Compound; Symmetry; Case; Functional; Remark; Result
α-cristobalite SiO2(101) with a single-silanol density of 4.9 nm⁻²; -; band of the C-H stretch of CH bonded to two C and O (one mode per cell) at the reacting site after the step O-SiMe3* + AlMe2(OiPr) → O-AlMe(OiPr)* + SiMe4 (earlier: SiMe3(NMe2) binds at O-H and loses NMe2 as HNMe2), 1.6 nm² cell; rev-vdW-DF2; "not checked against measurements; the product may have lower forms"; infrared intensity (per cell, field normal to the surface) 0.5 km/mol
P replacing one Si atom near the interface of the Si4O5N2/Si(001) stack after H addition; -; 7.7 Å into the Si from interface 1; HISS; "one site in one model; its depth differs with its charge; the same calculation in HSE06 missed its lab check"; transition level above valence band of Si (+2/0) 0.48 eV
H-covered ZrN(100) at a coverage of 2.4 H atoms/nm², starting from the clean surface; -; reaction 1/2 H2(g) → H(surface), 0.84 nm² cell; rev-vdW-DF2//r²SCAN+rVV10; not checked against measurements; "mean reaction energy (from zero up to this coverage) -0.04 eV; mean reaction energy (from 1.2 per nm² up to this coverage) 0.01 eV"
amorphous indium-zinc oxide (1:5 In:Zn); -; "O atom (bonded to 5 Zn; to 4 Zn without the defect; 3.49 Å from the defect) at an O vacancy (charge +2; the missing O was bonded to 4 Zn; nearest metals Zn at 2.0 Å, Zn at 2.1 Å, Zn at 2.3 Å, Zn at 2.5 Å and Zn at 3.3 Å)"; DFT (r2SCAN); "such values missed their lab check; a learned potential made the glass; includes a lasting rearrangement of the glass"; "quadrupole coupling C_Q of ¹⁷O -2.84 MHz; field-gradient asymmetry η 0.87"
AlN(0001), with three F for every four top Al atoms; -; "surface Al atom (bonded to 3 N, and to F of the adsorbate; 1.8 Å below the adsorbate-free surface's top heavy atom) beside intact adsorbed HF, coverage 1.00 per nm²"; PBEsol ΔSCF on r²SCAN+rVV10 geometries; "its lab check passed, but had no case like this; the slab has an unscreened polarization field; partly dissociated, with a bond stretched by over 18%; the slab's own field lowers the top's lines by roughly 0.55 eV against the substrate's; a bond of the surface opens"; core-level Al 2p3/2 binding-energy shift (relative to the substrate's own line) 0.39 eV
bare Nb(110) surface; -; ordered monolayer of the thiol C6H6S (R-SH → RS* + ½ H2, R = phenyl), 3.72 molecules per nm², 2 per cell; optB88-vdW on rev-vdW-DF2 geometries; "not checked against measurements; noisy by about 0.05 eV"; work function of the uncoated surface 4.70 eV
m-hafnium dioxide; -; complex formed by the O self-interstitial and a Sn atom occupying a Hf lattice site, charge -1, spin 1/2, about C1 symmetry, nucleus: O with 2 O at 2.04 to 2.31 Å and 3 Hf at 2.10 to 2.34 Å, part of the defect and with the most spin; r²SCAN on HSE06 geometries; this charge is never the stable one; "quadrupole coupling eQVzz/h of ¹⁷O -8.23 MHz; net spin on the atom (in its Voronoi cell) 0.573 electrons"
homogeneous gas-phase protolytic reaction between PtCl2(CO)2 and CH3SH producing Pt(CH3S)Cl(CO)2 and HCl; -; -; ωB97X-D3(BJ); -; "Pt-S distance (new bond in the first product) 2.30 Å; Pt-S Mayer bond order (new bond in the first product) 0.94; Hirshfeld charge on the Pt in the first product 0.28 e; H-Cl distance (new bond in the second product) 1.28 Å; H-Cl Mayer bond order (new bond in the second product) 0.99"
Ni(PF3)4 adsorbed on Ni/Si-terminated NiSi(111); -; -; optB88-vdW//rev-vdW-DF2; the same calculation in rev-vdW-DF2 missed its lab check on binding energies; harmonic free energy of adsorption at 10 Pa (200 °C) 0.58 eV
M-phase (P21/c) Hf0.5Zr0.5O2 (-111) film with 6 layers of metal ions and vacuum on both sides; -; Hf and Zr in alternate planes, bare, doped with 1 Sr for Hf and 1 O vacancy per 44 Å² cell, dopants in the outermost cation layer; r²SCAN+rVV10; not checked against measurements; "mean change on doping in the bond vectors of cation layer 1 (counted from the face near the dopants) 0.48 Å; mean change on doping in the bond vectors of cation layer 2 (counted from the face near the dopants) 0.08 Å; mean change on doping in the bond vectors of cation layer 3 (counted from the face near the dopants) 0.02 Å; mean change on doping in the bond vectors of cation layer 4 (counted from the face near the dopants) 0.01 Å; mean change on doping in the bond vectors of cation layer 5 (counted from the face near the dopants) 0.00 Å; mean change on doping in the bond vectors of cation layer 6 (counted from the face near the dopants) 0.00 Å"
AlCl2F* → AlClF* + Cl* over the clean Al-terminated D023-ZrAl3(110) surface; -; -; harmonic transition-state theory on RPBE//rev-vdW-DF2; -; "log10 of the forward rate constant in s⁻¹ (200 °C) 11.1; log10 of the forward rate constant in s⁻¹ (300 °C) 11.4; log10 of the forward rate constant in s⁻¹ (400 °C) 11.7; log10 of the backward rate constant in s⁻¹ (300 °C, per site at unit coverages) 10.9; log10 of the reaction probability per collision from the gas (300 °C) 0.0"
SiH3 adsorbed on the Ru(10-15) surface precovered with 8.9 × 10^14 O atoms/cm²; -; 1.35 nm² cell; optB88-vdW//rev-vdW-DF2; "the same calculation in rev-vdW-DF2 missed its lab check on clean surfaces; the layer rearranges into a higher form than its reference, and a lower one may exist; an adsorbed state may be short-lived; the search may have missed a lower arrangement of the layer"; change in adsorption energy from the clean surface (positive if weaker) 0.63 eV
•N≡Ga3 dangling bond with the N replaced by Se, near the interface of SiO2 on polar-face GaN; -; 1.1 Å into the GaN from interface 2, the N face, (000-1), of GaN against SiO2; HISS; "one site in one model; not checked against measurements"; passivation reaction energy (negative if exothermic) exchanging atoms with trigonal Se and N2 molecules (Fermi level at mid-gap of GaN) -0.72 eV
H-covered Ge(111) with one adatom bound to each topmost Ge; -; etch step (*Ge)SiI3 → *GeI + SiI2(g) (SiI2 leaving), 1.25 nm² cell; r²SCAN+rVV10; its k-points omit Γ, so the gap may be too wide; "calculated gap of the thin slab with its surface states (before the step) 1.49 eV; calculated gap of the thin slab with its surface states (after the step, with any gaseous product gone) 1.49 eV"
bixbyite yttrium(III) oxide; -; complex formed by a N atom occupying an O lattice site and an Al atom occupying an Y lattice site, in its lowest form at each charge; DFT (r2SCAN); not checked against measurements; "transition level above valence band (0/-1) 2.06 eV; pressure coefficient of the transition level's height above the valence band (0/-1) 3 meV/GPa; pressure coefficient of the transition level's depth below the conduction band (0/-1) 25 meV/GPa"
monoclinic zirconium oxide; -; complex formed by the F interstitial and a Sr atom occupying a Zr lattice site, charge -3, atom: O with 3 Zr at 1.99 to 2.82 Å, 1 O at 2.41 Å, 1 Sr at 2.43 Å and 1 F at 2.44 Å, 2.4 Å from the defect; DFT (r2SCAN); -; "Bader charge of O (ground state) -1.28 e; change in the Bader charge of O (from the perfect crystal) 0.02 e"
diamond (carbon); -; complex formed by Be at a substitutional site and B at a substitutional site, charge 0, spin 1/2, about Cs symmetry, nucleus: Be with 3 C at 1.60 to 1.68 Å and 1 B at 2.03 Å, part of the defect, 1.68 Å from the atom with the most spin; hybrid DFT (HSE06); probably depends on the cell's size; net p spin on the atom (in its PAW sphere) 0.088 electrons
amorphous In-Ga-Zn oxide (In:Ga:Zn = 2:1:3); -; "Zn atom (neighbours O at 1.98, 2.02, 2.05 and 2.36 Å; H at 1.72 Å; nearest metal Zn at 2.93 Å; 1.72 Å from the defect) at two interstitial H from a split H2 (charge 0; as one H on metal and a hydroxyl; the metals nearest to either H are Zn at 1.7 Å, Zn at 1.8 Å, Zn at 2.2 Å, In at 2.6 Å and In at 2.8 Å)"; LAK ΔSCF on r²SCAN geometries; "not checked against measurements; a learned potential made the glass"; core-level Zn 2p binding-energy shift (relative to its element's mean in the defect-free film) 0.11 eV
hydroxylated (0001) surface of α-Al2O3 at a bridging OH coverage of 15.3 nm⁻²; -; "band of the antisymmetric Si-C stretch of CH3 bonded to Si (mixed with the Al-O stretch of OH bonded to two Al; rock of CH3 bonded to Si; 2 modes per cell) at the reacting site before the step O-SiMe3* + TiCl4 → O-TiCl3* + SiMe3Cl (earlier: SiMe3(NMe2) binds at O-H and loses NMe2 as HNMe2), 1.4 nm² cell"; rev-vdW-DF2; not checked against measurements; infrared intensity (per cell, field normal to the surface) 7.0 km/mol
3-atom Sn cluster on θ-TaN(0001) terminated by one monolayer of NH in the next N positions; -; unreacted with the surface; DFT (PBEsol); "the same calculation in r2SCAN+rVV10 missed its lab check; an idealized termination"; energy of the heaped or upright form less the flat-lying form 0.21 eV
the reaction Ir(C2H4)2(acac)* → Ir(C2H4)2* + acac* on Ir(111) precovered with 11.2 Al per nm²; -; 1.61 nm² cell, acac: acetylacetonate; r²SCAN+rVV10//rev-vdW-DF2; "the same calculation in rev-vdW-DF2 missed its lab check on clean surfaces' barriers; the surface itself rearranges; the search may have missed a lower arrangement of the layer; DFT didn't follow the whole path; the clean surface's value is doubtful; it binds differently on the clean surface"; energy of the transition state less that on the clean surface, both relative to the gas -1.34 eV
β-Si3N4(0001) covered with NH2 (6.0 nm⁻²) and NH (6.0 nm⁻²); -; band of the scissor of NH2 bonded to Si (one mode per cell) at the reacting site before the step N-HfCl3* + N2H4 → N-HfCl2(NHNH2)* + HCl (earlier: HfCl4 binds at N-H and loses Cl as HCl), 1.5 nm² cell; DFT (PBEsol); not checked against measurements; infrared intensity (per cell, field normal to the surface) 25 km/mol
β-Ga2O3; C2/m; interstitial O, net spin 0 μB at charge 0 and 1 μB at charge -1, in a metastable form at charge 0; DD-r²SCAN; "a lower electronic state was found; one charge is never the lowest (negative U); one vibration describes it poorly; from an extrapolated curve; such values missed their lab check"; Huang Rhys factor (charge -1, from the geometry of charge 0) 140
3C-carborundum; -; Mg atom occupying a Si lattice site, net spin 1 μB at charge -1 and 0 μB at charge -2; HSE06 + one-dimensional multiphonon theory; such values missed their lab check badly, and real capture can be far faster; "direct multiphonon capture cross-section at 300 K (electron capture at charge -1) 5.6e-20 cm²; direct multiphonon capture cross-section at 150 K (electron capture at charge -1) 1.4e-20 cm²; direct multiphonon capture cross-section at 450 K (electron capture at charge -1) 1.3e-19 cm²; direct multiphonon capture coefficient at 300 K (electron capture at charge -1) 1.2e-12 cm³/s; activation energy of the capture cross-section near 300 K (electron capture at charge -1) 0.05 eV"